Calculated properties

With r2SCAN meta-GGA, we obtain for Ta2N3F (space group C2/m) an average volume per atom of 13.8 Å3/atom.
With r2SCAN+rVV10, we obtain for the Cu₃Au (100)/cubic ZnS (100) interface, lattice match 2 a shortest nearest-neighbor distance across the interface of 2.29 Å and an interface dipole potential step ΔV of -1.90 eV.
Calculations on TiN on CdTe(110) with r2SCAN meta-GGA yield a specific interfacial energy of 1.54 J/m^2.
With r2SCAN+rVV10 with HSE06 band edges, we obtain for Fm-3m KF(100) on I-42d CuInSe2(103) a valence band offset (KF relative to CuInSe₂) of -3.12 eV and a conduction band offset (KF relative to CuInSe₂) of 4.54 eV.
With r2SCAN+rVV10 with HSE06 band edges, we obtain for R-3m CdCl2(0001) on P42/mnm SnO2(100) a valence band offset (CdCl₂ relative to SnO₂) of 0.178 eV and a conduction band offset (CdCl₂ relative to SnO₂) of 2.19 eV.
Calculations on the KCl (100)/cubic PbTiO₃ (100) interface with r2SCAN+rVV10 yield a W_sep of 0.389 J/m^2, a shortest nearest-neighbor distance across the interface of 2.69 Å and an interface dipole potential step ΔV of -0.638 eV.
Calculations on ThN (100) deposited on CaSe (100) with r2SCAN+rVV10 with HSE06 band edges (remark: this method failed a lab check: a barrier's change between two metals on one substrate) yield a Schottky barrier to the conduction band of 0.160 eV and a Schottky barrier to the valence band of 2.69 eV.
With r2SCAN+rVV10, we obtain for the CaI₂ (0001)/Si₃Ge (110) [diamond structure (100)] interface a W_sep of 0.112 J/m^2, a shortest nearest-neighbor distance across the interface of 2.84 Å and an interface dipole potential step ΔV of -0.568 eV.
Calculations on the tetragonal GeO₂ (100)/CuInSe₂ (101) heterojunction, lattice match 2 with r2SCAN+rVV10 with HSE06 band edges yield a valence band offset (GeO₂ relative to CuInSe₂) of -3.19 eV and a conduction band offset (GeO₂ relative to CuInSe₂) of -0.182 eV.
Calculations on F-43m CdS(110) on Fd-3m CoAl2O4(110) with r2SCAN+rVV10 yield a W_sep of 1.12 J/m^2, a shortest nearest-neighbor distance across the interface of 2.32 Å and an interface dipole potential step ΔV of -0.289 eV.
Calculations on the (101) facet of ordered Cd₁.₅Zn₆.₅OS₇ (space group P-4m2) with r2SCAN meta-GGA (remark: may be polar) yield a surface formation energy of 0.63 J/m^2.
Calculations on Pm-3m LaB6(111) on P63/mmc Ti3Al(0001) with r2SCAN+rVV10 yield a W_sep of 3.97 J/m^2, a shortest nearest-neighbor distance across the interface of 2.33 Å and a ΔΦ (LaB₆ relative to Ti₃Al) of -0.372 eV.
With r2SCAN+rVV10 with HSE06 band edges, we obtain for W₅Si₃ (110) deposited on TeO₂ (110) (remark: this method failed a lab check: a barrier's change between two metals on one substrate) a Schottky barrier to the conduction band of 2.57 eV and a Schottky barrier to the valence band of 1.56 eV.
Calculations on P63/mmc Cr2AlC(0001) on F-43m ZnS(111)B, fit 2 with r2SCAN+rVV10 (remark: this method failed a lab check: work of separation) yield a W_sep of 2.86 J/m^2.
Calculations on Fm-3m RbF(100) on P-421m BaTe3(100), fit 2 with r2SCAN+rVV10 yield a W_sep of 0.143 J/m^2, a shortest nearest-neighbor distance across the interface of 3.24 Å and an interface dipole potential step ΔV of -0.349 eV.
Calculations on the WC/GaAs (110) contact with r2SCAN with HSE06 band edges (remark: this method failed a lab check: a barrier's change between two contacts on one III–V crystal; this method failed a lab check: a barrier's change between two nitrides or other such compounds on Si or Ge) yield a Schottky barrier to the conduction band of 0.564 eV and a Schottky barrier to the valence band of 0.662 eV.
With DFT (PBEsol), we obtain for Sc₂Ti₁₃Re₄Os₂B₁₈ (space group Cmmm) an average volume per atom of 10.5 Å3/atom.
Calculations on the BaS₃ (001)/monoclinic HfZrO₄ (001) [ferroelectric hafnia (100)] interface with r2SCAN+rVV10 yield a W_sep of 0.769 J/m^2, a shortest nearest-neighbor distance across the interface of 2.59 Å and an interface dipole potential step ΔV of -0.574 eV.
With r2SCAN+rVV10 with HSE06 band edges, we obtain for the LaRhO₃ (100)/cubic LaAlO₃ (110) heterojunction a valence band offset (LaRhO₃ relative to LaAlO₃) of 1.31 eV and a conduction band offset (LaRhO₃ relative to LaAlO₃) of -1.41 eV.
With r2SCAN+rVV10, we obtain for the MgF₂ (101)/GeS (100) interface a W_sep of 0.283 J/m^2, a shortest nearest-neighbor distance across the interface of 2.89 Å and an interface dipole potential step ΔV of 0.0848 eV.
Calculations on the MgCl₂ (0001)/Sr₂NI (0001) heterojunction with r2SCAN+rVV10 with HSE06 band edges yield a valence band offset (MgCl₂ relative to Sr₂NI) of -2.89 eV and a conduction band offset (MgCl₂ relative to Sr₂NI) of 1.32 eV.
Calculations on the trigonal Si₃N₄ (10-10)/orthorhombic CsPbBr₃ (010) heterojunction with r2SCAN+rVV10 with HSE06 band edges yield a valence band offset (Si₃N₄ relative to CsPbBr₃) of -2.21 eV and a conduction band offset (Si₃N₄ relative to CsPbBr₃) of 2.27 eV.
Calculations on Fm-3m CaF2(110) on P4mm BaTiO3(100), fit 2 with r2SCAN+rVV10 with HSE06 band edges yield a valence band offset (CaF₂ relative to BaTiO₃) of -2.48 eV and a conduction band offset (CaF₂ relative to BaTiO₃) of 3.72 eV.
Calculations on the SrTe (100)/hexagonal GaN (10-10) interface with r2SCAN+rVV10 yield a W_sep of 0.740 J/m^2, a shortest nearest-neighbor distance across the interface of 2.55 Å and an interface dipole potential step ΔV of -0.928 eV.
With r2SCAN+rVV10, we obtain for the RhSi (100)/Zr₃GeO₈ (101) interface (remark: this method failed a lab check: work of separation) a W_sep of 1.32 J/m^2.
Calculations on monolayer HfS₂ stacked on monolayer ZrSeS with HSE06 with r2SCAN's spin-orbit shift yield a calculated energy gap of ZrSeS of 1.38 eV and a calculated energy gap of HfS₂ of 2.01 eV.
With r2SCAN meta-GGA, we obtain for Ti₆Sn₂N (space group I4/mmm) an enthalpy of formation of -0.71 eV atom⁻¹.
With r2SCAN+rVV10, we obtain for the MgF₂ (110)/ZnPtF₆ (11-20) interface, lattice match 3 a W_sep of 0.535 J/m^2, a shortest nearest-neighbor distance across the interface of 1.93 Å and an interface dipole potential step ΔV of 0.318 eV.
Calculations on Zr₃AlO (space group Pm-3m) with r2SCAN meta-GGA yield a mass per unit volume of 6.02 g/cm^3, a decomposition energy ΔEd (compound minus competing phases) of 156 meV atom⁻¹, a cohesive energy of 5.97 eV atom⁻¹ and a density of states at the Fermi energy of 1.00 per eV per atom.
Calculations on CaZnHf2O6 (space group R-3) with r2SCAN meta-GGA yield an enthalpy of formation of -3.20 eV atom⁻¹.
With HSE06 with r2SCAN's spin-orbit shift, we obtain for monolayer ZrSeS stacked on monolayer PtS₂ a calculated energy gap of PtS₂ of 2.62 eV and a calculated energy gap of ZrSeS of 1.38 eV.
With r2SCAN+rVV10, we obtain for the PdCu₃ (110)/Na₂Te (110) interface, lattice match 2 (remark: this method failed a lab check: work of separation) a W_sep of 1.20 J/m^2.